Q: What does TASK give for N_O defect near the interface between amorphous Al2O3 and the amorphous InGaZn4O7 beneath it (distance from interface 1 into the amorphous InGaZn4O7: 6.4 Å) (remark: one site in one model; the glass itself may hold the carrier; includes a wider rearrangement of the stack; the same calculation in HSE06 missed its lab check)?
A: The thermodynamic transition level ε(+3/+2) relative to the valence band maximum of amorphous InGaZn4O7 is 0.65 eV, the thermodynamic transition level ε(+2/+1) relative to the valence band maximum of amorphous InGaZn4O7 is 0.59 eV, the thermodynamic transition level ε(+2/-1) relative to the valence band maximum of amorphous InGaZn4O7 is 0.49 eV and the thermodynamic transition level ε(+1/-1) relative to the valence band maximum of amorphous InGaZn4O7 is 0.44 eV.

Task: estimate the HISS result for near-interfacial V_O defect containing 2 added H atoms, a-HfO2 on a-InGaZn4O7 (distance from interface 1 into the amorphous InGaZn4O7: 0.6 Å) (remark: one site in one model; one charge is only metastable; the same calculation in HSE06 missed its lab check).
Answer: thermodynamic transition level ε(+2/+1) relative to the valence band maximum of amorphous InGaZn4O7 5.50 eV